First-principles data

* hydroxylated α-cristobalite SiO₂(101) with 4.9 single silanols per nm², reaction O-AlMe(OiPr)* + O → O-Al(OiPr)(CH2)* + OH (hydrogen abstraction by a radical; following O-H* + AlMe2(OiPr) → O-AlMe(OiPr)* + CH4; the grafted Al is bonded to one O and one OH of the surface), A = 1.63 nm² per surface cell: transition-state theory on ωB97M-V//r²SCAN+rVV10 (remark: not checked against measurements; a lower path may exist) lg(r/s⁻¹) per free surface site, gas → TS, 1 Torr, 100 °C 2.5, lg(r/s⁻¹) per free surface site, gas → TS, 1 Torr, 200 °C 2.9, lg(r/s⁻¹) per free surface site, gas → TS, 1 Torr, 300 °C 3.2, lg(r/s⁻¹) per free surface site, gas → TS, 1 Torr, 400 °C 3.4
* otherwise H-covered Si(001)-2×1, reaction Si2Cl6(g) → Si2Cl5* + Cl* (dissociative adsorption) at the two atoms of one dimer (bare Si and bare Si), 2.36 nm² cell: transition-state theory on RPBE//r²SCAN+rVV10 (remark: r2SCAN+rVV10 missed its lab check on barriers) log_10 r for barrier crossing from the gas phase (r in s⁻¹ per unoccupied site, p = 1 Torr, T = 400 °C) -9.3, log_10 r for barrier crossing from the gas phase (r in s⁻¹ per unoccupied site, p = 1 Torr, T = 600 °C) -7.2, log_10 r for barrier crossing from the gas phase (r in s⁻¹ per unoccupied site, p = 1 Torr, T = 800 °C) -5.8, log_10 r for barrier crossing from the gas phase (r in s⁻¹ per unoccupied site, p = 1 Torr, T = 1000 °C) -4.8